Q: What does r2SCAN+rVV10 give for a BaTe2(0001) slab in P63/mmc, No. 194?
A: The surface energy is 0.11 J m-2.

Q: What does r2SCAN+rVV10 give for a MgCdI4(101) slab in I-4, No. 82?
A: The surface energy is 0.27 J m-2.

Task: estimate the r2SCAN+rVV10 result for a CdGa2SnP4(211) slab in I-4, No. 82.
Answer: surface energy 0.94 J m-2

Q: What does DFT-r2SCAN give for a ZnInGaGeAs4(100) slab in Pc, No. 7 (remark: may be polar)?
A: The surface energy is 0.66 J m-2.

Task: estimate the DFT-r2SCAN result for a Li3AuZnGaAs3(311) slab in C2221, No. 20.
Answer: surface energy 0.48 J m-2

Q: What does r2SCAN+rVV10 give for a Tl2LaBr5(011) slab in Pnma, No. 62?
A: The surface energy is 0.26 J m-2.

Q: What does DFT-r2SCAN give for a SrAu2Sn2(112) slab in P4/nmm, No. 129?
A: The surface energy is 0.62 J m-2.

Task: estimate the DFT-r2SCAN result for a Ba4Re6O19(110) slab in I23, No. 197.
Answer: surface energy 0.96 J m-2

Q: What does DFT-r2SCAN give for a δ-Ni2Si(101) slab (spin-unpolarized)?
A: The surface energy is 2.04 J m-2.

Task: estimate the DFT-r2SCAN result for the (221) surface of Dy2WO6 in C2/c.
Answer: surface energy 0.94 J m-2

Task: estimate the r2SCAN+rVV10 result for an InGa2S3(010) slab in Pnnm, No. 58.
Answer: surface energy 0.61 J m-2

Q: What does DFT-r2SCAN give for a La5Si3O13(0001) slab in P63/m, No. 176?
A: The surface energy is 0.75 J m-2.

Task: estimate the DFT-r2SCAN result for a Cu37In3Ga6Si6(11-20) slab in R3m, No. 160.
Answer: surface energy 1.16 J m-2

Task: estimate the r2SCAN+rVV10 result for a Ba3Pd2Cu2(0001) slab in R-3m, No. 166.
Answer: surface energy 0.26 J m-2

Q: What does DFT-r2SCAN give for a MgIn4Se7(001) slab in P21, No. 4?
A: The surface energy is 0.43 J m-2.

Q: What does DFT-r2SCAN give for a wurtz-stannite Ag2CdGeS4(110) slab?
A: The surface energy is 0.28 J m-2.

Q: What does DFT-r2SCAN give for a Ti3Co2Cu2Sb4(114) slab in P-4m2, No. 115 (spin-unpolarized)?
A: The surface energy is 1.46 J m-2.

Q: What does DFT-PBEsol give for the (210) surface of V2CrFe in Fm-3m (no spin)?
A: The surface energy is 3.65 J m-2.

Q: What does DFT-r2SCAN give for a SmNiBN(001) slab in P4/nmm, No. 129 (spin-unpolarized)?
A: The surface energy is 1.15 J m-2.

Q: What does r2SCAN+rVV10 give for a Cs4Cd2GeSiTe8(001) slab in Cc, No. 9?
A: The surface energy is 0.21 J m-2.

Q: What does DFT-r2SCAN give for a SrCo2Ga3Al6(11-21) slab in P6/mmm, No. 191 (spin-unpolarized)?
A: The surface energy is 1.32 J m-2.

Task: estimate the DFT-r2SCAN result for a BeAl2Ta2O9(001) slab in Cc, No. 9.
Answer: surface energy 1.41 J m-2

Q: What does r2SCAN+rVV10 give for the (100) surface of Cs2Te3 in Cmc21?
A: The surface energy is 0.29 J m-2.

Q: What does DFT-r2SCAN give for a monoclinic WO3(101) slab in P21/c, No. 14 (remark: perhaps lowered by a distortion)?
A: The surface energy is 1.46 J m-2.